Simulation summary

LAK + defect scattering theory predicts that off-center F on the Al site in monoclinic CuAl (C2/m) (Al site, Wyckoff position 2d, β = 125°) (remark: not checked against measurements) has an orientationally averaged specific residual resistivity (dilute limit) of 19.0 μΩ cm per at.%. r²SCAN predicts that an In atom (bonded to 6 O; 3.64 Å from the defect) at interstitial H (charge -1; as H on metal; nearest metals In at 1.9 Å, In at 2.3 Å, In at 2.7 Å, In at 3.2 Å and Ga at 3.4 Å) in amorphous In-Ga oxide (In:Ga = 1:1) (remark: such values missed their lab check, which had only other elements; a learned potential made the glass; usually not the lowest form at this charge) has a ¹¹⁵In NMR quadrupolar coupling parameter C_Q of -357 MHz and a η (EFG) of 0.37. HSE06 predicts that a substitutional nitrogen impurity at the oxygen site in rutile germanium oxide (minimum-energy configuration at every charge state) (remark: not checked against measurements) has a trace of the relaxation volume tensor for q = -1, EF at the VBM of 3.0 Å^3, an Ω_rel for q = -1 with EF at the conduction-band minimum of -5.5 Å^3, a dΔE_f/dε for (001) in-plane biaxial strain (positive in tension), q = -1, εF = 0 at the VBM of -58 meV/% and a slope of defect formation energy vs. tensile strain, uniaxial stress along [100], charge -1, Fermi level at the valence band edge of -16 meV/%. r²SCAN predicts that an O atom (bonded to 4 In; 3.94 Å from the defect) at an O vacancy holding two H (charge 0; as two H on metals; the missing O was bonded to 2 In, 1 Ga and 1 Zn; nearest metals Zn at 1.9 Å, Ga at 2.1 Å, In at 2.5 Å, In at 3.1 Å and In at 3.6 Å) in a-InGaZnO (In:Ga:Zn = 3:2:1) (remark: such values missed their lab check; a learned potential made the glass) has a ¹⁷O C_Q of -2.21 MHz and a η (EFG) of 0.57. RPBE on r2SCAN+rVV10 geometries gives a shorted thin-film capacitor of wurtzite-structured GaN(0001) with N-terminated NbN(111) as top and bottom electrodes (8 cation monolayers, single-domain state, abrupt contacts to rs-NbN strained onto the film) (remark: the same calculation in r2SCAN+rVV10 missed its lab check; includes any change in the interface's bonding) a ferroelectric modulation of the electron barrier height (polarisation away from minus towards the electrode) of 0.36 eV. harmonic transition-state theory on RPBE//rev-vdW-DF2 predicts that the reaction CH3CHCH2* → CH2CHCH2* + H* on Si-terminated PtSi(011) (axes b < a < c) (remark: no saddle, as the path falls straight to the products) has a log10 k_fwd (s⁻¹) at 200 °C of 2.0, a log10 k_fwd (s⁻¹) at 300 °C of 4.0, a log10 k_fwd (s⁻¹) at 400 °C of 5.3, a log10 kb (s⁻¹ per site, unit coverages) at 300 °C of 4.7 and a log10 of the reaction probability per incident gas molecule at 300 °C of -4.9. LC-ωPBE-D3(BJ)/SMD//B3LYP-D4 predicts that acid hydrolysis of the Ga–Sb bond in the GaSb cluster model GaCl2(H2O)-SbH2 by aqueous H3O⁺ (microsolvated by 3 additional H2O, c(etchant) = 1 mol/L, bond hydrolysis) (remark: this method missed its lab check; includes the metal's uptake of water; the metal may hold too few waters) has a G_rel of the reactant complex (RC) at 25 °C, with the infinitely separated reactants set to zero of 24.5 kJ/mol, a Gibbs energy of the first transition state relative to the separated reactants (2 H transfers, 25 °C) of 73.8 kJ/mol, a free energy of the intermediate with respect to the isolated reactants at 25 °C (bond unbroken, no new group on the metal center except water) of 36.7 kJ/mol, a G_rel(TS2) at 25 °C (Ga–Sb bond rupture, isolated reactants = 0) of 64.7 kJ/mol and a ΔG(separated reactants → product complex) at 25 °C of 21.5 kJ/mol. r²SCAN predicts that trigonal silicon dioxide (P3_121) (trigonal α-quartz lattice, 1D strain along the (11-20) plane normal, transverse lattice vectors frozen) has a d(Si–O) of the most stretched bond at tensile strain ε = 0% of 1.617 Å, a d(Si–O) of the most stretched bond at tensile strain ε = 1.2% of 1.617 Å, a d(Si–O) of the most stretched bond at tensile strain ε = 3% of 1.619 Å, a d(Si–O) of the most stretched bond at tensile strain ε = 6% of 1.624 Å, a d(Si–O) of the most stretched bond at tensile strain ε = 9% of 1.633 Å and a d(Si–O) of the most stretched bond at tensile strain ε = 12% of 1.648 Å.